Simulation summary

1. PdCu6 in R-3m: RPBE adsorption energy of S by RPBE -1.23 eV
2. Pd2Cu9Zn5Sb2(001) in P4mm, slab: large: RPBE adsorption energy of S by RPBE 0.12 eV
3. Ag5Sb(301) in Pmmn, slab: large: RPBE adsorption energy of S by RPBE -0.35 eV
4. AgHg(001) in Pmma, slab: large: RPBE (remark: relaxed again to a volume 15% larger than its try's) adsorption energy of S by RPBE -0.08 eV
5. CoNiSn3(100) in Pnma: RPBE adsorption energy of S by RPBE -0.90 eV
6. Ag3Sb(001) in Pmmn, slab: large: RPBE adsorption energy of S by RPBE 0.06 eV